Simulation summary

* Y2NbS5 in R-3m: r²SCAN+rVV10 (remark: the magnetic order is undecided) magnetic moment per atom 0.1 Bohr magnetons per atom
* Y2Rh2IrAuHg2 in Pmmm: r²SCAN+rVV10 magnetic moment per atom 0.0 Bohr magnetons per atom
* ZnSnSe2 in P3m1: r²SCAN+rVV10 magnetic moment per atom 0.0 Bohr magnetons per atom
* Y2MoO7 in P-1: r²SCAN+rVV10 magnetic moment per atom 0.0 Bohr magnetons per atom
* Lu2Mn3Si in R-3m: r2SCAN meta-GGA magnetic moment per atom 0.0 Bohr magnetons per atom
* Tl2O3 in R-3: r2SCAN meta-GGA magnetic moment per atom 0.0 Bohr magnetons per atom
* NiW2O6 in Fm-3m: r²SCAN+U (remark: the magnetic order is undecided) magnetic moment per atom 0.0 Bohr magnetons per atom
* BaNi4O8 in R-3m: r²SCAN+U magnetic moment per atom 0.0 Bohr magnetons per atom
* LaAl4Si3 in C2/m: r2SCAN meta-GGA magnetic moment per atom 0.0 Bohr magnetons per atom
* YPt5Al2 in I4/mmm: r2SCAN meta-GGA magnetic moment per atom 0.0 Bohr magnetons per atom
* YV5Co3 in Pmma: r2SCAN meta-GGA magnetic moment per atom 0.2 Bohr magnetons per atom
* Ni2O(SO4)2·9H2O in P1: r²SCAN+rVV10 (remark: the magnetic order is undecided) magnetic moment per atom 0.1 Bohr magnetons per atom